DFT results

Crystal, Case, Functional, Remark, Elastic constant C11 [GPa], Elastic constant C22 [GPa], Elastic constant C33 [GPa], Elastic constant C23 [GPa], Elastic constant C13 [GPa], Elastic constant C12 [GPa]
polar orthorhombic (Pca21) HfO2 with Y on 3.12% of the cation sites and F on 1.56% of the anion sites, "stress-free, one quasi-random Hf31YO63F cell, single domain, axis 1 the long one and 3 along the polarization as counted from fluorite", DFT (LDA), not checked against measurements, 424, 413, 398, 140, 134, 171
"barium-doped Hf0.5Zr0.5O2 in the polar Pca2_1 phase, Ba on 6.25% of cation sites with compensating V_O on 3.12% of O sites", "(111) film at 0% biaxial strain, one quasi-random Hf15Zr15Ba2O62 cell, single domain, axis 1 the long one and 3 along the polarization as counted from fluorite", r2SCAN+rVV10, not checked against measurements, 353, 325, 336, 106, 104, 128